crystal, case, method, remark, result
low-density amorphous InGaZnO4 (5.24 g/cm³), "O atom (bonded to 2 In, 1 Ga and 1 Zn at 1.82 to 2.65 Å), defect-free, melt-quenched sample 6", LAK on r2SCAN geometries, such values missed their lab check; a learned potential made the glass, quadrupole coupling C_Q of ¹⁷O -3.90 MHz
amorphous In-Ga-Zn oxide (In:Ga:Zn = 2:1:1), "O atom (neighbours In at 2.08 Å (which has 5 O), In at 2.13 Å (6 O), In at 2.16 Å (5 O); 2.86 Å from the defect) at an O vacancy (charge 0; the missing O was bonded to 2 In and 2 Zn; nearest metals Zn at 1.6 Å, Zn at 1.9 Å, In at 2.1 Å, In at 2.5 Å and Ga at 3.4 Å)", LAK on r2SCAN geometries, such values missed their lab check; a learned potential made the glass, quadrupole coupling C_Q of ¹⁷O 4.03 MHz; field-gradient asymmetry η 0.69
a-In–Ga–Zn–O with cation ratio In:Ga:Zn = 4:2:3, "O atom (bonded to 2 In and 1 Zn; to 3 In and 1 Zn without the defect; 2.50 Å from the defect) at interstitial H (charge +1; as a hydroxyl; nearest metals Zn at 2.3 Å, Zn at 2.6 Å, Zn at 2.7 Å, In at 2.8 Å and In at 2.8 Å)", LAK on r2SCAN geometries, such values missed their lab check; a learned potential made the glass, quadrupole coupling C_Q of ¹⁷O -1.81 MHz